Calculated properties

r²SCAN on r²SCAN+rVV10 geometries predicts that a surface Ti atom (bonded to 5 N, and to O of the adsorbate; level with the adsorbate-free surface's top heavy atom; one of 2 alike) beside reacted HCOOH (split into CHO2 (on Ti) and H (on N)) on clean TiN(100) (coverage 0.86 per nm²) (remark: other products may be lower) has a net Bader charge of the titanium atom in the ground state of 1.91 e and a final-state Bader charge of Ti, including the core-hole charge of 1.53 e.
r²SCAN-D4/SMD//B3LYP-D4 predicts that the aqueous cleavage of the Si-N bond of Si(NHSiH3)2(OH)-NHSiH3 (a cluster model of silicon nitride) by water (helped by NH4⁺) (3 further explicit waters, etchant at 1 mol/L, associative path) (remark: this method missed its lab check) has a Gibbs energy change ΔG for forming the prereaction complex from the separated reactants at 25 °C of 18.5 kJ/mol, a first transition-state free energy with respect to infinitely separated reactants (silicon–oxygen bond formation and hydrogen transfer, 25 °C) of 86.4 kJ/mol, a ΔG of the first intermediate (adduct) vs. separated reactants at 25 °C of 33.4 kJ/mol, a ΔG(IM2) relative to isolated reactants (adduct, T = 25 °C) of 30.5 kJ/mol and a Gibbs free energy change from the separated reactants to the product complex at 25 °C of -15.8 kJ/mol.